Calculated properties

formula & space group & system & functional & remark & result \\
\hline
ZrSi$_{2}$ & Cmcm & uniaxial strain ∥ [100]: -3% & MS-B86bl & - & density of states N(E) averaged over approximately E$_{F}$ ± 0.2 eV 0.214 states/eV per atom; strain energy E$_{s}$ 9.752 meV/atom; σ$_{uniaxial}$ (tensile > 0) -6.163 GPa \\
In3AlN2As2 & R3m & - & DFT-r2SCAN & - & density of states N(E) averaged over approximately E$_{F}$ ± 0.2 eV 0.089 states/eV per atom \\
Ag$_{2}$Li$_{6}$B & Fm$\bar{3}$m & cell parameters taken from Pd$_{6}$Ag$_{2}$B & DFT-PBEsol & - & density of states N(E) averaged over approximately E$_{F}$ ± 0.2 eV 0.399 states/eV per atom \\
Ti$_{2}$Hf$_{2}$O & P$\bar{3}$m1 & - & HISS & - & density of states N(E) averaged over approximately E$_{F}$ ± 0.2 eV 0.541 states/eV per atom \\
Al$_{2}$CuNiRu$_{2}$Ti$_{2}$ & P$\bar{4}$m2 & - & LAK & - & density of states N(E) averaged over approximately E$_{F}$ ± 0.2 eV 0.697 states/eV per atom \\
Ir$_{2}$Nb$_{3}$Zr$_{3}$ & R32 & - & DFT-PBEsol & doubtful: the average over energy may be far from the value at the Fermi level itself, and can even change the other way & density of states N(E) averaged over approximately E$_{F}$ ± 0.2 eV 0.794 states/eV per atom \\
GaInSc$_{4}$C$_{2}$ & P$\bar{6}$m2 & - & DFT-HSE06 & - & density of states N(E) averaged over approximately E$_{F}$ ± 0.2 eV 0.248 states/eV per atom \\
ZnNi$_{2}$Y & R$\bar{3}$m & - & r²SCAN-L & - & density of states N(E) averaged over approximately E$_{F}$ ± 0.2 eV 0.591 states/eV per atom; Fermi-surface average of v$_{F}$ 4.020 10⁵ m/s \\
Sn$_{2}$AuInCu$_{2}$ & P$\bar{4}$m2 & - & r²SCAN+rVV10 & - & density of states N(E) averaged over approximately E$_{F}$ ± 0.2 eV 0.338 states/eV per atom \\
Ga3AlAsSb3 & P3m1 & -3% uniaxial strain along [11-20] & DFT-PBEsol & - & density of states N(E) averaged over approximately E$_{F}$ ± 0.2 eV 0.034 states/eV per atom; strain energy E$_{s}$ 6.717 meV/atom; σ$_{uniaxial}$ (tensile > 0) -2.705 GPa \\
Al$_{3}$Rh$_{2}$ & P$\bar{3}$m1 & cell parameters taken from Pt$_{2}$Al$_{3}$ & DFT (LDA) & - & density of states N(E) averaged over approximately E$_{F}$ ± 0.2 eV 0.591 states/eV per atom \\
rock-salt InAs & Fm$\bar{3}$m & ε$_{biax}$ = -1% in the (001) plane & r²SCAN+SOC & - & density of states N(E) averaged over approximately E$_{F}$ ± 0.2 eV 0.527 states/eV per atom; Fermi-surface average of v$_{F}$ 7.774 10⁵ m/s; strain energy E$_{s}$ 2.579 meV/atom; direction-averaged in-plane stress σ$_{ip}$ (positive for tension) -1.886 GPa \\